Task: estimate the r2SCAN result for Sr$_{2}$OsH$_{6}$ (Fm$\bar{3}$m).
Answer: shear modulus 34.4 GPa and Young's modulus 85 GPa

Q: What does r2SCAN give for Cu$_{3}$Zn$_{2}$Ga$_{3}$S$_{8}$ (P222)?
A: The density is 4.34 g/cm³, the energy above competing phases is 8 meV/atom and the cohesive energy is 3.70 eV/atom.